DFT results

Calculations on the gas-phase dissociative ionization e⁻ + MgCl(SMe) → MgCl + SMe⁺ + 2 e⁻ with PBE0-D3(BJ)//ωB97X-D3(BJ) (remark: not checked against measurements) yield a thermodynamic threshold energy at 0 K of 12.15 eV.

Calculations on the gas-phase dissociative ionization e⁻ + Sb(OMe)2 → Sb(OMe) + OCH3⁺ (rearranged) + 2 e⁻ with PBE0-D3(BJ)//ωB97X-D3(BJ) (remark: not checked against measurements) yield a thermodynamic threshold energy at 0 K of 10.06 eV.

Calculations on the FeCl(CO)⁻ + CO channel of dissociative attachment to FeCl(CO)$_{2}$ in the gas phase with r2SCAN-D4//ωB97X-D3(BJ) (remark: not checked against measurements; a ground state's spin is unsure) yield a thermodynamic threshold energy at 0 K of -0.41 eV.

Calculations on dissociative electron ionisation of isolated ZrCl(NH$_{2}$)$_{2}$ (products: ZrCl(NH$_{2}$), NH$_{2}$⁺, 2 e⁻) with B2GP-PLYP-D3(BJ)//ωB97X-D3(BJ) (remark: not checked against measurements; a ground state's spin is unsure) yield a thermodynamic threshold energy at 0 K of 15.67 eV.

Calculations on the gas-phase dissociative ionization e⁻ + ZrF4(NHMe2) → ZrF4 + HNMe2⁺ + 2 e⁻ with B2GP-PLYP-D3(BJ)//ωB97X-D3(BJ) (remark: not checked against measurements) yield a thermodynamic threshold energy at 0 K of 9.38 eV.

With ωB97M-V//ωB97X-D3(BJ), we obtain for the gas-phase dissociative electron attachment e⁻ + SiH3CH2SiH2Me → SiH2Me⁻ + CH2SiH3 (parent molecule: 1,3-disilabutane) (remark: not checked against measurements) a thermodynamic threshold energy at 0 K of 2.68 eV.

With CCSD(T)//ωB97X-D3(BJ), we obtain for the SnHBr$_{2}$⁺ + Br + 2e⁻ channel in electron ionization of gaseous SnHBr$_{3}$ (remark: not checked against measurements) a thermodynamic threshold energy at 0 K of 11.10 eV.

Calculations on the gas-phase dissociative ionization e⁻ + RuH(CO)2 → RuH(CO)⁺ + CO + 2 e⁻ with r2SCAN-D4//ωB97X-D3(BJ) (remark: not checked against measurements) yield a thermodynamic threshold energy at 0 K of 10.05 eV.

Calculations on dissociative electron capture by gaseous C$_{2}$F$_{5}$ to give CF$_{3}$CF⁻ and atomic fluorine (parent molecule: pentafluoroethyl radical) with ωB97M-V//ωB97X-D3(BJ) (remark: not checked against measurements) yield a thermodynamic threshold energy at 0 K of 2.92 eV.

With PBE0-D3(BJ)//ωB97X-D3(BJ), we obtain for the gas-phase dissociative ionization e⁻ + SiOF(OH) → SiF(OH)⁺ + O + 2 e⁻ (remark: not checked against measurements) a thermodynamic threshold energy at 0 K of 15.10 eV.

Calculations on ion-pair production of [NH]⁺ and [NH]⁻ from N$_{2}$H$_{2}$ by electron impact in the gas phase (parent molecule: diazene) with r2SCAN-D4//ωB97X-D3(BJ) (remark: not checked against measurements; a ground state's spin is unsure) yield a thermodynamic threshold energy at 0 K of 18.24 eV.

Calculations on the gas-phase dissociative ionization e⁻ + FeCpH(CO) → FeCp(CO)⁺ + H + 2 e⁻ with PBE0-D3(BJ)//ωB97X-D3(BJ) (remark: not checked against measurements; a ground state's spin is unsure) yield a thermodynamic threshold energy at 0 K of 9.16 eV.